Simulation summary

Compound	Space group	System	Theory	Remark	Result	experiment
BiSbS₃	R3m, No. 160	sheet, layer number N = 1	HSE06@PBE	doubtful	electron affinity 4.96 eV	-
AlSb (aluminum antimonide)	-	(110) surface, 6.6-Å-thick slab	LDA	-	work function 5.11 eV	work function 4.86 eV (single crystal, (110) face, p-type, cleaved facet)
Ta6In5	P63/mmc	-	r2SCAN	-	density of states within about 0.4 eV of the Fermi level 0.451 states/eV per atom	-
InGaPAs	Cm	(010) surface, 8.3 Å film	PBE	-	mean distance to the nearest neighbour 2.446 Å; distance between the film's outermost nuclei 6.852 Å; shortest distance between two atoms 2.347 Å	-
Al4P3N	P-43m	-	PBE	-	energy of formation -0.69 eV/atom	-
Hg3Zn3S4Se2	P3m1	P substituting for Se (next to 4 Hg), 1 in 6	PBEsol	-	lattice constant a 3.990 Å; lattice constant c 20.01 Å; mean distance from the doped site to its 4 nearest neighbours 2.424 Å; change in volume per atom -1.210 %	-
galena (lead sulfide)	Fm3̄m, No. 225	(001) surface, 8.9-Å-thick slab	HSE06@PBE	-	calculated band gap 1.48 eV	bulk PbS (cubic, Fm-3m): band gap 0.41 eV (298 K)
VSnS₄	C2/m, No. 12	-	PW91	-	density of states within about 0.2 eV of the Fermi level 0.453 states/eV per atom	-
Sc₃InN₄	Cmmm, No. 65	neutral N vacancy (next to 1 In and 5 Sc), 32-atom cell, μi = μi(pure element)	MACE-MPA-0 (machine-learned potential)	-	defect formation energy 3.32 eV	-
Ni₂GeSi	Pmn2₁, No. 31	-	SevenNet-0 (machine-learned potential)	-	bulk modulus 148 GPa	-
ZrNbC₂(112̄0)	R3̄m, No. 166	8.0-Å-thick slab	r2SCAN	-	surface energy 3.24 J/m2	-
Cd₂PCl(112̄0)	P3m1, No. 156	6.5-Å-thick slab	PBE	doubtful: it includes the strain energy of another functional's geometry	surface energy 0.22 J/m2	-
B20 nickel monosilicide(001)	-	8.9-Å-thick slab	PBEsol	-	density of states within about 0.2 eV of the Fermi level 0.312 states/eV per atom	-
HfTiN	Cmmm, No. 65	-	PBE	-	energy of formation -1.40 eV/atom	-
pyrite-type nickel disulfide(001)	-	8.3-Å-thick slab	PBE	-	work function 4.68 eV	-
Y2BiO2	I4/mmm	neutral Y interstitial, 25-atom cell	r2SCAN	-	largest shift of a host atom 0.686 Å	-